TaNbN2 (P-6) | PET-OMat-S (machine-learned potential) | Voigt–Reuss–Hill shear modulus 168.9 GPa | Young's modulus (Voigt–Reuss–Hill average) 425.1 GPa | elastic stiffness constant C$_{11}$ 490.4 GPa | elastic stiffness constant C$_{12}$ 213.1 GPa | elastic stiffness constant C$_{13}$ 158.1 GPa | elastic stiffness constant C$_{33}$ 605.9 GPa
zinc-blende GaP (F-43m) | GGA-PBEsol | Voigt–Reuss–Hill shear modulus 53.17 GPa | Young's modulus (Voigt–Reuss–Hill average) 131.9 GPa | elastic stiffness constant C$_{11}$ 134.1 GPa | elastic stiffness constant C$_{12}$ 59.84 GPa | elastic stiffness constant C$_{44}$ 67.62 GPa | ν$_{VRH}$ 0.240; vs observed: shear modulus 56.5 GPa, Young's modulus 142 GPa, C11 141.2 GPa (zincblende, single crystal, 300 K, n-type, 1-8e16 cm-3), C12 62.03 GPa (zinc blende, 300 K), C44 70.5 GPa (single crystal, 298 K), Poisson's ratio 0.31 (single crystal)